the oxygen-vacancy–nitrogen complex near the interface of m-HfO2(001) grown on a-SiO2 (at a depth of 0.7 Å in monoclinic HfO2 from interface 1) was studied in HISS (remark: one site in one model; shallow levels aren't counted; includes a wider rearrangement of the stack; probably a metastable form; a more oxidized form may be more stable), where its stable charge with the Fermi level at the CBM of monoclinic HfO2 equals -1 e.